Calculated properties

Task: estimate the PBEsol ΔSCF on r²SCAN+rVV10 geometries result for a surface Al atom (bonded to 3 O, and to N of the adsorbate; 0.3 Å above the adsorbate-free surface's top heavy atom; one of 3 alike) beside intact adsorbed Zr(NMe2)4 on bare α-Al2O3 (0001) substrate (θ = 0.73 nm⁻²) (remark: its lab check passed, but had no case like this).
Answer: aluminum 2p3/2 core-electron binding energy shift (ΔCEBE) from the same level in the substrate -0.54 eV